* bare β-Si3N4(0001), surface Si atom (bonded to 3 N, and to O of the adsorbate; 0.2 Å below the adsorbate-free surface's top heavy atom; one of 2 alike) beside reacted hexafluoroacetylacetone (enol) (split into C5HF6O2 (on N and Si) and H (on N)), coverage 0.67 per nm²: r2SCAN ΔSCF on r2SCAN+rVV10 geometries (remark: its lab check passed, but had no case like this; the surface is metastable, as it has a lower form; other products may be lower) Si 2p3/2 BE (vs. E_vac of the adsorbate-free surface, one-point calibration to experiment) 107.64 eV, ΔEB(Si 2p3/2) relative to the substrate line 0.83 eV, Si 2p3/2 initial-state shift vs. the substrate line 0.58 eV, final-state component of the Si 2p3/2 CLS (referenced to the substrate line) 0.25 eV